Calculated properties

Task: estimate the HSE result for the (100) surface of Pd5Ag4 (space group I4/mmm) (16.8 Å film).
Answer: calculated Eg 0.00 eV

Task: estimate the PBE0-1/3 result for Ba2AuSb (space group Fm-3m).
Answer: calculated Eg 1.85 eV